| Formula | System | Method | Remark | Voltage of the top-side vacuum with respect to the bottom-side vacuum at a path length s of 0.38 Å [V] | Voltage of the top-side vacuum with respect to the bottom-side vacuum at a path length s of 0.83 Å [V] | Voltage of the top-side vacuum with respect to the bottom-side vacuum at a path length s of 1.24 Å [V] | Voltage of the top-side vacuum with respect to the bottom-side vacuum at a path length s of 1.63 Å [V] | Voltage of the top-side vacuum with respect to the bottom-side vacuum at a path length s of 1.99 Å [V] | Voltage of the top-side vacuum with respect to the bottom-side vacuum at a path length s of 2.39 Å [V] |
|---|---|---|---|---|---|---|---|---|---|
| 1L-In2S3 (α-In2Se3 type) | at -2% biaxial strain, uniform polarization reversal at fixed lattice, starting with the fourfold metal below and sixfold above, s is the path length over all atoms | r²SCAN+rVV10 | not checked against measurements | -1.63 | -1.48 | -1.21 | -0.82 | -0.45 | 0.01 |